{"formula": "amorphous Ga-Zn oxide (Ga:Zn = 2:1)", "case": "O atom (bonded to 2 Ga and 1 Zn at 1.83 to 1.99 Å) (the lower in coupling of 2 such), defect-free, quenched sample 1", "xc": "r2SCAN with semicore states", "remark": "such values missed their lab check; a learned potential made the glass; the sign means little, as η is near 1", "¹⁷O C_Q [MHz]": -4.86}